DFT results

Co1 Ge2 Ni3 Si2 in Amm2, orthorhombic, neutral H interstitial defect (H$_{i}$), 32-atom cell | r2SCAN | maximum atomic displacement in the host lattice: 0.088 Å
Ga3 Sr2 in Cmcm, orthorhombic, neutral H interstitial defect (H$_{i}$), 50-atom cell | r2SCAN | maximum atomic displacement in the host lattice: 0.208 Å
Ba2Au3Zn4Ge in P-4m2, neutral Au interstitial, 30-atom cell | r2SCAN | maximum atomic displacement in the host lattice: 0.562 Å
P3 Rb2 in Fmmm, orthorhombic, neutral F interstitial defect (F$_{i}$), 30-atom cell | r2SCAN | maximum atomic displacement in the host lattice: 0.336 Å
LaInO3 in P21/m, neutral O vacancy (site 1 of 3), 30-atom cell | r2SCAN | maximum atomic displacement in the host lattice: 0.378 Å
As1 S1 Sn4 Te2 in P2/m, monoclinic, neutral Sn interstitial (Sn$_{i}$), 32-atom cell | r2SCAN | maximum atomic displacement in the host lattice: 0.622 Å
Pt3 Se5 Te3 Zr1 in P3m1, trigonal, neutral Se vacancy (V$_{Se}$) (site 3 of 5), 36-atom cell | r2SCAN+rVV10 | maximum atomic displacement in the host lattice: 0.221 Å
As2 Ga3 In1 N2 in Cmm2, orthorhombic, neutral Ga vacancy (V$_{Ga}$) (site 2 of 2), 32-atom cell | r2SCAN | maximum atomic displacement in the host lattice: 1.675 Å
Mg1 O10 P2 V2 in C2/m, monoclinic, neutral P interstitial (P$_{i}$), 30-atom cell | PBEsol | maximum atomic displacement in the host lattice: 0.727 Å
Bi1 Ca4 I1 Te2 in I4/mmm, tetragonal, neutral Li interstitial defect (Li$_{i}$), 32-atom cell | PBEsol | maximum atomic displacement in the host lattice: 0.277 Å
S1 Se3 Zn4 in P3m1, trigonal, neutral Cu interstitial defect (Cu$_{i}$), 32-atom cell | r2SCAN | maximum atomic displacement in the host lattice: 0.189 Å
Pd3 Sn1 in I4/mmm, tetragonal, neutral H interstitial defect (H$_{i}$), 32-atom cell | r2SCAN | maximum atomic displacement in the host lattice: 0.138 Å
Co1 Ir1 O6 Pb1 in P312, trigonal, neutral Cu interstitial defect (Cu$_{i}$), 27-atom cell | r2SCAN | maximum atomic displacement in the host lattice: 0.172 Å
Co4 Fe3 Pt1 in I4/mmm, tetragonal, neutral Fe-on-Pt antisite (Fe$_{Pt}$), 32-atom cell | PBEsol | maximum atomic displacement in the host lattice: 0.092 Å
Ca2 N1 Pd1 Rh1 in P4/mmm, tetragonal, neutral Pd-on-Ca antisite (Pd$_{Ca}$), 40-atom cell | r2SCAN | maximum atomic displacement in the host lattice: 0.301 Å
La3In3Ga in P-1, neutral N interstitial, 28-atom cell | r2SCAN | maximum atomic displacement in the host lattice: 0.422 Å
Ga1 In6 in C2/m, monoclinic, neutral H interstitial defect (H$_{i}$), 28-atom cell | PBEsol | maximum atomic displacement in the host lattice: 0.364 Å
Al4 Si1 Sr2 Zn3 in P-4m2, tetragonal, neutral Si interstitial (Si$_{i}$), 30-atom cell | r2SCAN | maximum atomic displacement in the host lattice: 0.545 Å
Ge1 Hf4 N2 P1 in P-6m2, hexagonal, neutral O interstitial defect (O$_{i}$), 32-atom cell | r2SCAN | maximum atomic displacement in the host lattice: 0.317 Å
Al3 Cu1 Ru2 in P4/mmm, tetragonal, neutral O interstitial defect (O$_{i}$), 24-atom cell | PBEsol | maximum atomic displacement in the host lattice: 0.201 Å
C1 Ge2 in P2$_{1}$, monoclinic, neutral Ge vacancy (V$_{Ge}$) (next to 2 C), 24-atom cell | r2SCAN | maximum atomic displacement in the host lattice: 0.408 Å
Cs2 F7 Pa1 in C2/c, monoclinic, neutral H interstitial defect (H$_{i}$), 40-atom cell | PBEsol | maximum atomic displacement in the host lattice: 0.242 Å
Ag3 Cs1 F6 in P1, triclinic, neutral Ag interstitial (Ag$_{i}$), 30-atom cell | r2SCAN | maximum atomic displacement in the host lattice: 1.079 Å
GaB4P5 in R3m, neutral H interstitial, 30-atom cell | r2SCAN | maximum atomic displacement in the host lattice: 0.226 Å
Cr6 La1 S8 in R-3, rhombohedral, neutral B interstitial defect (B$_{i}$), 30-atom cell | PBEsol | maximum atomic displacement in the host lattice: 0.128 Å
cotunnite-type CaH2 in Pnma, neutral He interstitial, 24-atom cell | r2SCAN | maximum atomic displacement in the host lattice: 0.242 Å
Bi2 Rb2 Sc2 Se1 in I4/mmm, tetragonal, neutral O interstitial defect (O$_{i}$), 35-atom cell | r2SCAN | maximum atomic displacement in the host lattice: 1.633 Å
ScInN2 in Pmc21, neutral Sc interstitial, 32-atom cell | r2SCAN | maximum atomic displacement in the host lattice: 1.536 Å
Ca1 Cl6 Sb1 Tl1 in P312, trigonal, neutral Sb interstitial (Sb$_{i}$), 27-atom cell | r2SCAN | maximum atomic displacement in the host lattice: 1.350 Å
V4AlSe8 in F-43m, neutral B interstitial, 26-atom cell | r2SCAN (remark: doubtful) | maximum atomic displacement in the host lattice: 0.141 Å
Ni9 Sc2 Ti1 in P4/mmm, tetragonal, neutral B interstitial defect (B$_{i}$), 48-atom cell | r2SCAN | maximum atomic displacement in the host lattice: 0.137 Å
Hf1 Sb1 Y1 in P4/nmm, tetragonal, neutral H interstitial defect (H$_{i}$), 24-atom cell | r2SCAN | maximum atomic displacement in the host lattice: 0.074 Å